First-principles data

## TiRhSi in Pnma, (100) surface, 12.4 Å film
rev-vdW-DF2 results
average DOS within approximately ±0.2 eV of the Fermi level: 0.745 states/eV per atom

## Cl2PRh in P3m1
rVV10 results
bulk modulus K: 43 GPa

## Al4CuLa2Pd3 in P-4m2, Ni at the Pd position (4-fold site), 1 in 12
PBEsol results
average DOS within approximately ±0.4 eV of the Fermi level: 0.721 states/eV per atom

## As2Ga4PSb in Pm, neutral missing Sb atom, 32-atom cell
HSE06 results
calculated largest energy gap near the Fermi level: 0.301 eV
calculated HOMO-LUMO gap: 0.000 eV